DFT results

compound  space group  case  method  result
Ag3Ga2Al6  R-3m  Si substituting for Al (next to 9 Al and 3 Ga), 1 in 24  BEEF-vdW  density of states within about 0.4 eV of the Fermi level 0.344 states/eV per atom
HfRuSi  Pnma  (100)-oriented surface, thickness t = 12.7 Å  HSE06  calculated band gap 0.0 eV